Calculated properties

## CuGaSeS in Cc
HSE06 results
calculated smallest valence-to-conduction band separation at the same k-point: 1.73 eV
expt.: CuGaSeS (I-42d): optical gap 1.92 eV (temperature not clearly stated, probably 77 K, absorption)

## aragonite (calcium carbonate)
HSE06 results
calculated smallest valence-to-conduction band separation at the same k-point: 6.23 eV

## pyrite-type platinum pernitride
HSE06 results
calculated smallest valence-to-conduction band separation at the same k-point: 2.74 eV

## Li2CN2 (lithium cyanamide) in I4/mmm
HSE06 results
calculated smallest valence-to-conduction band separation at the same k-point: 4.89 eV